With DFT (r2SCAN), we obtain for Ca2PdCu4Ge3 (P-4m2) an energy of formation of -0.38 eV/atom.
With DFT (r2SCAN), we obtain for Rh4GaGe3 (R3) an energy of formation of -0.54 eV/atom.
Calculations on Zr2Ta2Ru (I4/mmm) with DFT (r2SCAN) yield an energy of formation of -0.23 eV/atom.
With r²SCAN+rVV10, we obtain for C14H14N4S2 (P21/c) an energy of formation of -0.01 eV/atom.